Simulation summary

PET-OMat-S (machine-learned potential) gives a neutral iron-on-germanium antisite (Fe_Ge) (site 2 of 3) in zirconium iron germanide (ZrFe₆Ge₆) (P6/mmm) (vs. pure elements, 39 atoms/cell) (remark: not the ground state) a formation energy of 0.5 eV.
r²SCAN+D3(BJ) predicts that the neutral tantalum vacancy (V_Ta) in potassium lithium tantalum oxide (KLi₆TaO₆) (R3̄m) (vs. pure elements, 56 atoms/cell) has a formation energy of 18.6 eV.
HSE06 predicts that a neutral Y vacancy (site 1 of 2) in Y2HfZrN4 (P2/m) (64-atom cell, from the pure elements) (remark: doubtful: it includes the strain energy of another functional's geometry) has a formation energy of 2.8 eV.
r²SCAN+D3(BJ) predicts that a neutral scandium-on-antimony antisite (Sc_Sb) (site 2 of 5) in ScSb₅Se₃Te₆ (P1) (vs. pure elements, 30 atoms/cell) has a formation energy of -3.6 eV.